DFT results

compound & functional & remark & result \\
\hline
bcc Ta (110) on a rhombohedral La$_{2}$GeI$_{2}$ (0001) substrate & r2SCAN+rVV10 with HSE06 band edges & this method failed a lab check: a barrier's change between two metals on one substrate & electron injection barrier -0.0768 eV; hole injection barrier 0.712 eV \\
hexagonal Cd (0001) on a trirutile ZnSb$_{2}$O$_{6}$ (101) substrate & r2SCAN+rVV10 with HSE06 band edges & this method failed a lab check: a barrier's change between two metals on one substrate & electron injection barrier -0.245 eV; hole injection barrier 3.06 eV \\
MAX-phase Ti$_{2}$AlN (0001) on a monoclinic B$_{4}$C (010) substrate & r2SCAN+rVV10 with HSE06 band edges & this method failed a lab check: a barrier's change between two metals on one substrate & electron injection barrier 2.31 eV; hole injection barrier 1.48 eV \\
Fm-3m Pt(110) on Pnma Bi2S3(100) & r2SCAN+rVV10 with HSE06 band edges & this method failed a lab check: a barrier's change between two metals on one substrate & electron injection barrier -0.0636 eV; hole injection barrier 1.69 eV \\
Au on SiGe(110) & r2SCAN with HSE06 band edges & - & electron injection barrier 0.791 eV; hole injection barrier 0.243 eV \\
I41md NbP(101) on F-43m CdSe(110) & r2SCAN+rVV10 with HSE06 band edges & this method failed a lab check: a barrier's change between two metals on one substrate & electron injection barrier -0.317 eV; hole injection barrier 1.71 eV \\
rhombohedral NiS (02$\bar{2}$1) on a cubic Ca$_{3}$SnO (110) substrate & r2SCAN+rVV10 with HSE06 band edges & this method failed a lab check: a barrier's change between two metals on one substrate & electron injection barrier 0.753 eV; hole injection barrier -0.512 eV \\
cubic Cu$_{3}$Au (100) on a PbFCl-type LaSF (101) substrate, lattice match 3 & r2SCAN+rVV10 with HSE06 band edges & this method failed a lab check: a barrier's change between two metals on one substrate & electron injection barrier -0.0381 eV; hole injection barrier 2.39 eV \\
corundum-structured Al$_{2}$O$_{3}$ (01$\bar{1}$2) with a Rh (111) overlayer & r2SCAN+rVV10 with HSE06 band edges & - & electron injection barrier 4.36 eV \\
Cd on AlP(001) & r2SCAN with HSE06 band edges & this method failed a lab check: a barrier's change between two contacts on one III–V crystal; this method failed a lab check: a barrier's change between two nitrides or other such compounds on Si or Ge & electron injection barrier 1.22 eV; hole injection barrier 1.04 eV \\
fcc Au (111) on a rhombohedral Th$_{3}$N$_{4}$ (0001) substrate & r2SCAN+rVV10 with HSE06 band edges & this method failed a lab check: a barrier's change between two metals on one substrate & electron injection barrier 1.34 eV; hole injection barrier 0.890 eV \\
Bi(0001) on Al2O3(0001) (corundum structure) & r2SCAN+rVV10 with HSE06 band edges & - & electron injection barrier 5.16 eV \\
orthorhombic VB (010) on a cubic SrN$_{2}$O$_{6}$ (100) substrate & r2SCAN+rVV10 with HSE06 band edges & this method failed a lab check: a barrier's change between two metals on one substrate & electron injection barrier 1.57 eV; hole injection barrier 4.21 eV \\
Pm-3m YAg(111) on Fd-3m Si(111) & r2SCAN+rVV10 with HSE06 band edges & this method failed a lab check: a barrier's change between two metals on one substrate & electron injection barrier 0.212 eV; hole injection barrier 0.904 eV \\
hexagonal ScTe (10$\bar{1}$0) on a trigonal CaZn$_{2}$P$_{2}$ (0001) substrate & r2SCAN+rVV10 with HSE06 band edges & this method failed a lab check: a barrier's change between two metals on one substrate & electron injection barrier 0.501 eV; hole injection barrier 0.995 eV \\
hexagonal Pt$_{2}$B (0001) on a trigonal SnSe$_{2}$ (0001) substrate & r2SCAN+rVV10 with HSE06 band edges & this method failed a lab check: a barrier's change between two metals on one substrate & electron injection barrier 0.130 eV; hole injection barrier 1.14 eV \\
film of Er$_{3}$Si$_{5}$ on GaSb (110) & r2SCAN with HSE06 band edges & this method failed a lab check: a barrier's change between two contacts on one III–V crystal; this method failed a lab check: a barrier's change between two nitrides or other such compounds on Si or Ge; 4f levels left out & electron injection barrier 0.0733 eV; hole injection barrier 0.464 eV \\
BeAl$_{2}$O$_{4}$ (100) with a Cd (0001) overlayer & r2SCAN+rVV10 with HSE06 band edges & - & electron injection barrier 4.35 eV \\
trigonal Sb$_{2}$Te (0001) on a hexagonal MoSe$_{2}$ (0001) substrate & r2SCAN+rVV10 with HSE06 band edges & this method failed a lab check: a barrier's change between two metals on one substrate & electron injection barrier 0.429 eV; hole injection barrier 0.972 eV \\
monoclinic CoGe (100) on a cubic C (110) substrate & r2SCAN+rVV10 with HSE06 band edges & this method failed a lab check: a barrier's change between two metals on one substrate & electron injection barrier 4.55 eV; hole injection barrier 0.750 eV \\
film of Ir on InAlP$_{2}$ (110) & r2SCAN with HSE06 band edges & this method failed a lab check: a barrier's change between two contacts on one III–V crystal; this method failed a lab check: a barrier's change between two nitrides or other such compounds on Si or Ge & electron injection barrier 1.16 eV; hole injection barrier 1.07 eV \\
fcc Pt (111) on a loellingite FeAs$_{2}$ (010) substrate, lattice match 4 & r2SCAN+rVV10 with HSE06 band edges & this method failed a lab check: a barrier's change between two metals on one substrate & electron injection barrier 0.401 eV; hole injection barrier 0.923 eV \\
P21/m Ta2Se3(10-1) on I-42m NiSi3P4(100) & r2SCAN+rVV10 with HSE06 band edges & this method failed a lab check: a barrier's change between two metals on one substrate & electron injection barrier 0.648 eV; hole injection barrier 0.265 eV \\
orthorhombic Hf$_{3}$AlN (001) on a rhombohedral RbSmSe$_{2}$ (0001) substrate & r2SCAN+rVV10 with HSE06 band edges & this method failed a lab check: a barrier's change between two metals on one substrate; 4f levels left out & electron injection barrier 2.46 eV; hole injection barrier 0.0478 eV \\